NiN (space group F-43m) by r2SCAN meta-GGA => D_calc 6.14 g cm⁻³, cohesive energy 4.33 eV atom⁻¹, N(EF) 0.694 per eV per atom
monoclinic Cu4ZnO3 (space group C2) by r2SCAN meta-GGA => average volume per atom 11.2 Å³/atom
rhombohedral Ag3RuCl6 (space group R-3m) by r2SCAN+rVV10 => average volume per atom 24.9 Å³/atom
tetragonal Mn2PdGa (space group P4/nmm) by r2SCAN meta-GGA => maximum local magnetic moment 3.78 Bohr magnetons, μ_0M_s 0.00 T, absolute value of the spin polarization at EF 0.00 %, FM stabilisation energy against the most favourable competing order -189 meV per magnetic atom